## SrMg11Pt [C2/m]
r²SCAN results
N(EF) with SOC: 0.54 per eV per atom

## orthorhombic ZnTlSb [Pnma, no. 62]
r2SCAN+rVV10 results
N(EF) with SOC: 0.004 per eV per atom

## tetragonal Cu₄Au₂Zn [I4/mmm, no. 139]
r²SCAN results
N(EF) with SOC: 0.27 per eV per atom

## Ti3Ta [Cmcm]
r²SCAN results
N(EF) with SOC: 1.10 per eV per atom
atomization energy per atom with SOC: 5.28 eV atom⁻¹